BaSiN2 [Cmce], Si self-interstitial | r²SCAN with HSE06 band edges (remark: further charges may be stable) | (+4/+3) CTL above the VBM: 0.57 eV
Sr5V3O12F (SVAP) [P63/m], H interstitial defect | r²SCAN with HSE06 band edges (remark: further charges may be stable) | (+1/−1) CTL above the VBM: 4.15 eV | (+1/−1) CTL below the CBM: 1.52 eV
amorphous Si42.86N57.14 (at.%), C-for-N substitution, mean over sites | HSE06 (remark: this method failed its lab check in oxides; a learned potential made the glass) | (+2/+1) CTL above the VBM: 0.10 eV
In2AlAs3 [I-4m2], Cr on In's site | HSE06 | (0/−1) CTL above the VBM: 0.67 eV | (0/−1) CTL below the CBM: 0.45 eV